First-principles data

| Formula | Case | Method | Remark | Trap level E_t − E_v (+/0) [eV] | Pressure derivative of the (+1/0) level position above the valence-band maximum [meV/GPa] | Rate of change with pressure of E_C − E_T for the (+1/0) level [meV/GPa] |
|---|---|---|---|---|---|---|
| baddeleyite-type hafnia | titanium–lutetium complex (Ti_{Hf}–Lu_{Hf}), lowest formation energy configuration for each q | DD-r2SCAN | not checked against measurements | 0.81 | 1 | 6 |